Computed values

compound	system	theory	remark	ligand-uptake reaction energy [eV]
F-terminated α-Al2O3(0001) (10.2 F/nm²)	reaction Al(C2H5)* + F* + Zn(C2H5)2(g) → Al(C2H5)2* + ZnF(C2H5)(g) at a top Al atom (originally bonded to 3 F and 3 O), restructured surface, 1.37 nm² supercell	RPBE//r2SCAN+rVV10	not checked against measurements; a state may be metastable; the starting site has a lower form; the surface has many rebuilt forms, and lower ones may exist	1.80
HfF4(100) with one added HfF4 unit	reaction Hf* + F* + C2H6(g) → Hf(C2H5)* + HF(g) at the added Hf atom (originally bonded to 6 F), 1.52 nm² slab cell	ωB97M-V//r2SCAN+rVV10	not checked against measurements	2.36
(110) MgF2 surface	reaction Mg* + F* + HBr(g) → MgBr* + HF(g) at a top Mg atom (originally bonded to 5 F), 1.58 nm² slab cell	rev-vdW-DF2//r2SCAN+rVV10	not checked against measurements; a state may be metastable	1.04
β-ZrF4 (100) surface	reaction ZrH* + F* + H2(g) → ZrH2* + HF(g) at a top Zr atom (originally bonded to 6 F), 1.54 nm² slab cell	rev-vdW-DF2//r2SCAN+rVV10	not checked against measurements	2.10
(01-12)-oriented Cr2O3 with a clean surface	reaction Cr* + Hhfac(g) → Cr(hfac)* + H* (on O) at a top Cr atom (originally bonded to 5 O), 1.32 nm² slab cell	RPBE//r2SCAN+rVV10	not checked against measurements	-0.89
a-SiO2 with 4.1 F/nm²	reaction Si* + F* + HCOOH(g) → Si(HCOO)* + HF(g) at a top Si atom (originally bonded to 3 O and 1 F), 1.45 nm² slab cell	ωB97M-V//r2SCAN+rVV10	not checked against measurements; a state may be metastable; one patch of a glass that a learned potential made	0.50
amorphous AlOF	reaction Al(acac)* + F* + Sn(acac)2(g) → Al(acac)2* + SnF(acac)(g) at a top Al atom (originally bonded to 4 F and 2 O), in a rebuilt form of the surface, 1.39 nm² cell	r2SCAN+rVV10	not checked against measurements; a state may be metastable; one site of one small amorphous model	0.27
β-ZrF4 (-111) surface	reaction Zr* + F* + C2H6(g) → Zr(C2H5)* + HF(g) at a top Zr atom (originally bonded to 6 F), 1.80 nm² slab cell	HSE06-D3(BJ)//r2SCAN+rVV10	not checked against measurements	2.27
amorphous-state AlF3	reaction Al(PMe3)* + PMe3(g) → Al(PMe3)2* at a top Al atom (originally bonded to 5 F), 1.39 nm² slab cell	rev-vdW-DF2//r2SCAN+rVV10	not checked against measurements; a state may be metastable; one site of one small amorphous model	-0.95
(0001)-oriented β-Si3N4 with a mixed surface termination of F (6.0 per nm²) and NH (6.0 per nm²)	reaction Si* + F* + CH3OH(g) → Si(OCH3)* + HF(g) at a top Si atom (originally bonded to 3 N and 1 F), 1.50 nm² slab cell	rev-vdW-DF2//r2SCAN+rVV10	not checked against measurements	0.36
bare bixbyite Y2O3(111)	reaction Y(HCOO)* + HCOOH(g) → Y(HCOO)2* + H* (on O) at a top Y atom (originally bonded to 5 O), 1.94 nm² cell	HSE06-D3(BJ)//r2SCAN+rVV10	not checked against measurements; a state may be metastable	-2.24
LaF3(0001)	reaction LaBr* + F* + SiBr4(g) → LaBr2* + SiFBr3(g) at a top La atom (originally bonded to 9 F), 1.33 nm² cell	ωB97M-V//r2SCAN+rVV10	not checked against measurements	-0.81